DFT results

compound	space group	theory	remark	E_form [eV atom⁻¹]
monoclinic MoS₂SnTe₂	No. 5	LDA	doubtful: it includes the strain energy of another functional's geometry	-0.10
tetragonal Se₅Tl₂	No. 87	PET-OMAD-S (machine-learned potential)	-	-0.07
rhombohedral ordered MgS₀.₈Te₀.₂	No. 160	MACE-MPA-0 (machine-learned potential)	-	-1.28
tetragonal Al₂Nb₂Ti	No. 127	MACE-MPA-0 (machine-learned potential)	-	-0.26
hexagonal AlSiY	No. 187	HSE06	doubtful: it includes the strain energy of another functional's geometry	-0.68
monoclinic B₂O₄Zn	No. 15	vdW-DF2	-	-2.29
KAlSi	P63/mmc	vdW-DF3-opt2	-	-0.07
rhombohedral Cd₅PbTe₆	No. 146	LDA	-	-0.30